Simulation summary

SiH2(NHtBu)2 adsorbed on fluorinated monoclinic HfO2(-111), with 18.3 F per nm², coverage 0.76 per nm², intact / RPBE-D3//r²SCAN+rVV10 (remark: not checked against measurements; the surface is metastable, as it has a lower form; a bond of the surface opens) / ΔE_ads (negative means binding): -0.93 eV
RuCp2 adsorbed on amorphous Si3N4 with 4.3 NH2 and 4.3 NH per nm², coverage 0.86 per nm², intact / rev-vdW-DF2//r²SCAN+rVV10 (remark: not checked against measurements; one small patch, and a learned potential made the glass; the surface is metastable, as it has a lower form) / ΔE_ads (negative means binding): -0.67 eV